Calculated properties

low-density amorphous structure of InGaZnO4 at 5.24 grams per cubic centimetre, hydroxyl's O at interstitial H (charge +1)
functional: HSE06 on r2SCAN geometries
remark: such values missed their lab check; a learned potential made the glass; some sites aren't minima in HSE06; some sites include a lasting rearrangement of the glass
mean magnitude of the ¹⁷O quadrupolar coupling constant C_Q over 31 sites: 6.36 MHz
min abs(C_Q) of ¹⁷O over 31 sites: 5.05 MHz
greatest magnitude of C_Q = e²qQ/h for ¹⁷O among 31 sites: 7.75 MHz
1σ spread in the magnitude of C_Q(¹⁷O) across 31 sites: 0.74 MHz
¹⁷O NMR quadrupolar coupling magnitude abs(C_Q), averaged over the 5 sites with 1 O–Ga and 1 O–Zn bonds each: 6.99 MHz
size of the quadrupole coupling C_Q of ¹⁷O (mean over the 4 sites where it's bonded to 2 In): 6.71 MHz